r2SCAN+rVV10 predicts that Mg3In2S6 [R3, rhombohedral] has an average Bader volume of Mg of 6.3 Å^3, an average Bader volume of In of 18.7 Å^3 and an average Bader volume of S of 35.3 Å^3.
r²SCAN gives CrFe2Ir [I-4m2, tetragonal] an average Bader volume of Cr of 10.2 Å^3, an average Bader volume of Fe of 11.2 Å^3 and an average Bader volume of Ir of 19.3 Å^3.